compound & symmetry & functional & result \\
\hline
Ba3SnO & P63/mmc & r²SCAN+rVV10 & shear modulus μ 23 GPa; modulus of elasticity in tension 55 GPa \\
orthorhombic ZrSn$_{2}$Se$_{4}$ & Pbam & DFT-HSE06 & calculated direct gap E$_{g}$^dir 1.06 eV; calculated band gap in the presence of spin-orbit coupling 0.99 eV \\